Simulation summary

L12 FeCu3; r2SCAN (remark: not the ground state; doubtful: it includes the strain energy of another functional's geometry); energy of mixing from Fe and Cu in the Fm-3m structure 33.12 meV/atom